Simulation summary

- a shorted capacitor of tetragonal (P4mm) KNbO3 (001) between Al(001) electrodes, 17 cation planes thick, ending in NbO2, fcc Al strained to fit the film, abrupt single-domain model, at the interface that the polarization points toward: r2SCAN+rVV10 (remark: not checked against measurements) areal density of contacts from the film's O to the electrode's Al 12.7 per nm², shortest length of contacts from the film's O to the electrode's Al 2.00 Å, mean length of contacts from the film's O to the electrode's Al 2.00 Å, areal density of contacts from the film's Nb to the electrode's Al 25.4 per nm², shortest length of contacts from the film's Nb to the electrode's Al 2.83 Å, mean length of contacts from the film's Nb to the electrode's Al 2.83 Å